Simulation summary

orthorhombic Mg2PSb3 in Cmc2_1 by DFT-PBEsol -> formation energy 0.0 eV atom⁻¹
trigonal Zn3Cu2MgO6 in P31m by DFT (LDA) (remark: doubtful: it includes the strain energy of another functional's geometry) -> formation energy -1.5 eV atom⁻¹